PBEsol run on O2Si [P2_12_12_1], gallium at the silicon position (GaSi) (site 1 of 2), 1 of 8 replaced finished: cell length a = 7.160 Å, cell length b = 7.338 Å, length of lattice vector c = 7.161 Å, average distance from the impurity site to the 4 nearest atoms = 1.821 Å, volume change per atom = 5.078 %
PBEsol run on (100)-oriented CHf2Si surface [Pmn2_1], t_film = 4.8 Å finished: density of states N(E) averaged over approximately E_F ± 0.2 eV = 0.771 states/eV per atom
LDA run on Fe6NiPt [P-6m2] finished: net spin moment = 2.11 μB/atom
RPBE run on (100)-oriented Ge2NiZr surface [Pmn2_1], t_film = 5.9 Å finished: electron work function = 3.96 eV
MS2 run on Cs2Se4Te [C2/m] finished: hole effective mass (harmonic mean over directions) = 0.776 m_e
PBE+D3(BJ) run on OTl2 [R-3m], atomically thin sheet, 1-layer-thick film finished: m_e* = 0.13 m_e
r2SCAN+rVV10 run on TaW2CN2 [Amm2], (010) surface, 8.8 Å film finished: density of states N(E) averaged over approximately E_F ± 0.2 eV = 0.405 states/eV per atom
rev-vdW-DF2 run on S4Y2Zn [Fd-3m] finished: ΔE_f = -1.83 eV/atom
PBEsol run on CrSn2, (0001) surface slab, approx. thickness 7 Å, W instead of the outermost Cr finished: spin polarisation in the vicinity of the Fermi level = -9.16 %, largest atomic spin magnetic moment = 3.019 μ_B
PBE run on AgAl [P2/m], palladium at the silver position (PdAg) (next to 10 Ag and 2 Al), 1 of 16 replaced finished: cell length a = 5.060 Å, cell length b = 2.951 Å, length of lattice vector c = 9.211 Å, average distance from the impurity site to the 12 nearest atoms = 2.879 Å, volume change per atom = -0.607 %
PBE run on (001)-oriented Fe surface [Fd-3m], t_film = 6.1 Å finished: density of states N(E) averaged over approximately E_F ± 0.2 eV = 1.109 states/eV per atom, spin polarisation in the vicinity of the Fermi level = -26.04 %, largest atomic spin magnetic moment = 2.928 μ_B
LDA run on Bi2Te3 [R-3m], atomically thin sheet, number of layers: 2 finished: m_e* = 0.08 m_e